Computed values

tetragonal InGaSb2(100) [zincblende (110)] deposited on tetragonal HgCdTe2(112) [zincblende (110)], fit 4 was studied in r2SCAN+rVV10 with HSE06 band edges (remark: not checked against measurements), where its hole barrier from InGaSb2 into HgCdTe2 equals 0.41 eV and its electron barrier from HgCdTe2 into InGaSb2 equals 0.09 eV.

Within r2SCAN+rVV10 with HSE06 band edges, cubic Ca2Nb2O7(110) deposited on cubic PbS(110) is found to have a hole barrier from Ca2Nb2O7 into PbS of -2.43 eV.

Within r2SCAN+rVV10 with HSE06 band edges, F-43m BAs(110) on P42/mnm MgTa2O6(101) is found to have a hole barrier from BAs into MgTa2O6 of 3.86 eV and an electron barrier from MgTa2O6 into BAs of 1.17 eV.

tetragonal ZnGeAs2(110) deposited on cubic CuBr(110) was studied in HSE06 hybrid DFT (remark: not checked against measurements), where its hole barrier from ZnGeAs2 into CuBr equals 0.43 eV and its electron barrier from CuBr into ZnGeAs2 equals -0.70 eV.

Pnnm In4Te3(010) on I4/mcm KN3(001) was studied in r2SCAN+rVV10 with HSE06 band edges, where its hole barrier from In4Te3 into KN3 equals 2.36 eV and its electron barrier from KN3 into In4Te3 equals -2.70 eV.

rhombohedral RbTbSe2(10-11) deposited on monoclinic TiS3(001) was studied in r2SCAN+rVV10 with HSE06 band edges (remark: 4f levels left out), where its hole barrier from RbTbSe2 into TiS3 equals 0.44 eV and its electron barrier from TiS3 into RbTbSe2 equals 1.89 eV.

Within HSE06 hybrid DFT, cubic ZnSe(100) deposited on tetragonal ZnSnAs2(100), fit 3 (remark: not checked against measurements) is found to have a hole barrier from ZnSe into ZnSnAs2 of -0.64 eV and an electron barrier from ZnSnAs2 into ZnSe of 1.04 eV.

Within r2SCAN+rVV10 with HSE06 band edges, tetragonal AgAlSe2(101) deposited on cubic GaP(100) is found to have a hole barrier from AgAlSe2 into GaP of -0.38 eV and an electron barrier from GaP into AgAlSe2 of -0.28 eV.

Within r2SCAN+rVV10, tetragonal AlGaAs2(112) [zincblende (110)] deposited on tetragonal AlInP2(100) [zincblende (110)], fit 4 (remark: not checked against measurements) is found to have a hole barrier from AlGaAs2 into AlInP2 of 0.36 eV and an electron barrier from AlInP2 into AlGaAs2 of -0.07 eV.

cubic RbI(110) deposited on cubic CdTe(110) was studied in r2SCAN+rVV10 with HSE06 band edges, where its hole barrier from RbI into CdTe equals -1.12 eV and its electron barrier from CdTe into RbI equals 2.19 eV.

Within r2SCAN+rVV10 with HSE06 band edges, orthorhombic LaInO3(100) deposited on tetragonal SnO2(100) is found to have a hole barrier from LaInO3 into SnO2 of 0.12 eV and an electron barrier from SnO2 into LaInO3 of 1.62 eV.

Within r2SCAN+rVV10, cubic CuBr(110) deposited on tetragonal CuGaSe2(110) (remark: not checked against measurements) is found to have a hole barrier from CuBr into CuGaSe2 of 0.15 eV and an electron barrier from CuGaSe2 into CuBr of 0.44 eV.